{"formula": "GdMnO4", "sg": "I41/amd", "xc": "r2SCAN+U", "calculated VBM–CBM gap [eV]": 1.78}
{"formula": "CsBaP7", "sg": "P21/m", "xc": "HSE", "calculated VBM–CBM gap [eV]": 2.27}
{"formula": "cubic Hg3Se2Cl2", "sg": "I213, No. 199", "xc": "HSE", "calculated VBM–CBM gap [eV]": 2.91, "measured": "band gap 3.2 eV"}
{"formula": "Li3Ni3ReO8", "sg": "R-3m", "xc": "r2SCAN+U", "calculated VBM–CBM gap [eV]": 1.29}